Calculated properties

RPBE//rev-vdW-DF2 predicts that the reaction Ir(CH2CHCHCH2)(Cp)* → Ir(CH2CHCHCH2)* + (Cp)* on Ir(100) (remark: no saddle was found on the path; the reactant is unbound in this method, so this means little) has a forward barrier on the proposed reaction coordinate, measured from the adsorbed reactant of 0.24 eV.
RPBE//r2SCAN+rVV10 gives the reaction Zr(hfac)4* → Zr vacancy + Zr(hfac)4(g) at a top Zr atom (originally bonded to 6 F; already out on the surface, 6.4 Å from its lattice site) on m-ZrO₂(1̄11) fluorinated to 18.0 F per nm² (restructured surface, 1.33 nm² supercell) (remark: not checked against measurements; crowded by its periodic images; the last uptake includes an O atom's return to its site; the surface has many rebuilt forms, and lower ones may exist; the surface is metastable, as it has a lower form) a desorption energy (E_des) of the etch product of -2.14 eV.
GGA-PBEsol gives the band of the O-H stretch of hydrogen-bonded OH bonded to two Hf (2 modes per cell) at the reacting site before the step O-H* + Si2Cl6 → O-Si(SiCl3)Cl2* + HCl (SiCl3 = trichlorosilyl) on hydroxylated (1̄11) surface of monoclinic HfO₂ with 2.3 terminal OH/nm² and 2.3 bridging OH/nm² (computational cell 1.3 nm² in area) (remark: not checked against measurements) an IR intensity per cell with the field normal to the surface of 93 km/mol.
r²SCAN gives Sb substituting for La in hexagonal lanthanum sesquioxide (M_tot = 0 μ_B at q = +2, M_tot = 1 μ_B at q = +1, metastable state at q = +1) (remark: one charge is never the lowest (negative U); one vibration describes it poorly; from an extrapolated curve; such barriers missed their lab check, and real ones can be far lower) a classical thermal barrier for electron capture from the 1D configuration-coordinate model, starting charge state +2 of 0.01 eV and an electron capture barrier from Marcus theory (initial charge state +2) of 0.01 eV.
GGA-PBEsol predicts that substitutional C on the O site in the TiN(111)/m-HfO₂(001)/TiN(111) metal–insulator–metal stack (interface 1, 1.4 Å from the electrode's outermost plane, site bonded to 2 Hf and 1 Ti, 6.3×10¹³ /cm²) (remark: one site in one model; the defect moves or rebonds away from this site; the oxide holds a little charge at the Fermi level; only its sign was checked against measurements) has a Δφbn (positive if EWF rises) of -0.03 eV.
rev-vdW-DF2//r2SCAN+rVV10 predicts that the etch step (*O)3Si(CH3) + HF(g) + HF(g) → (*O)3SiF + CH4(g) + HF(g) (HF replacing CH3, with a second HF as the proton's relay) on α-cristobalite SiO₂(101) at 4.9 Si-CH₃ groups/nm² (simulation box with 1.63 nm² in-plane area) (remark: not checked against measurements) has a total binding energy of the two coadsorbed reactants relative to the free molecules and surface (negative if bound) of -0.90 eV, a ΔE_rxn with reactants and products at infinite separation of -1.52 eV, a final-state energy relative to the separated reactants (products still adsorbed) of -1.89 eV and an E(both gaseous products desorbed) − E(both adsorbed) of 0.38 eV.
LAK on r2SCAN geometries gives an O atom (bonded to 3 In and 1 Ga; 2.66 Å from the defect) at an O vacancy holding one H (charge +1; as H on metal; the missing O was bonded to 2 In and 2 Ga; nearest metals Ga at 1.9 Å, In at 2.3 Å, Ga at 2.4 Å, In at 2.5 Å and Ga at 3.4 Å) in amorphous oxide of In and Ga in the atomic ratio 3:1 (remark: such values missed their lab check; a learned potential made the glass; the structure isn't a minimum in HSE06; includes a lasting rearrangement of the glass) a C_Q(¹⁷O) of -3.88 MHz.
rev-vdW-DF2 predicts that atomic N adsorbed on ferromagnetic Co(0001) (N adlayer at 4.2 at./nm² (2 at./cell), energetically preferred site of the most weakly held atom, rest of the layer still on the surface) has a N z-coordinate relative to the top atoms of the clean slab (positive towards vacuum) of 1.03 Å, a d_min(N–Co) of 1.76 Å, a distance between N and its nearest N neighbour in the adsorbed layer of 4.28 Å, a Bader effective charge of N of -0.78 e and a change in slab magnetic moment of -4.1 Bohr magnetons.